AgHf (P21/m), constrained to the HfPd lattice | r2SCAN meta-GGA | electronic DOS in a window of about ±0.2 eV centered on the Fermi energy 0.884 states/eV per atom | mean Fermi velocity ⟨vF⟩ 2.953 10⁵ m/s | directionally averaged bare plasma frequency 3.847 eV | (ρλ)_avg over directions 13.07 10⁻¹⁶ Ω m²
MgGa2ZnBa (I-4m2), constrained to the BaZnGa2Al lattice | HSE06 hybrid DFT | electronic DOS in a window of about ±0.2 eV centered on the Fermi energy 0.374 states/eV per atom
TiHf2 (Cmmm) | HSE06 hybrid DFT | electronic DOS in a window of about ±0.2 eV centered on the Fermi energy 1.240 states/eV per atom
AlMoGe (P3212) | r2SCAN+rVV10 | electronic DOS in a window of about ±0.2 eV centered on the Fermi energy 0.567 states/eV per atom